r2SCAN gives CePd2Zn3 [P6/mmm, hexagonal] (using the CeFe2Zn3 cell parameters) a mean density of states in a window of roughly ±0.4 eV centred on E$_F$ of 1.061 states/eV per atom, a degree of spin polarisation around E$_F$ of 47.25 % and a largest local magnetic moment (spin contribution) of 0.779 Bohr magnetons.